Calculated properties

## aluminium nitride [P6<sub>3</sub>mc], PKA on the Al sublattice, wurtzite structure, bonded to 4 N, 192-atom cell at 0 K, kicked along [-0.73 1 -0.27 -0.28], 43° from pointing at a bonded neighbour, on a line that passes 1.0 Å from the N atom 3.5 Å ahead, one trajectory after a recoil of 88.7 eV
r2SCAN molecular dynamics results
PKA kinetic energy at t = 405.9 fs: 0.09 eV

## disilicon dinitride oxide, PKA on the N sublattice, sinoite structure, axes c < b < a, bonded to 3 Si, 200-atom cell at 0 K, kicked about 3° off the line of one of its bonds, away from that neighbour, 60° from pointing at a bonded neighbour, 14° from the c axis, on a line that passes 1.1 Å from the N atom 2.5 Å ahead, one trajectory after a recoil of 15.7 eV
r2SCAN molecular dynamics results
PKA kinetic energy at t = 2.29 fs: 14.15 eV
PKA kinetic energy at t = 3.83 fs: 12.30 eV
PKA kinetic energy at t = 5.42 fs: 10.40 eV
PKA kinetic energy at t = 8.02 fs: 7.79 eV
PKA kinetic energy at t = 12.06 fs: 4.50 eV
PKA kinetic energy at t = 17.18 fs: 2.27 eV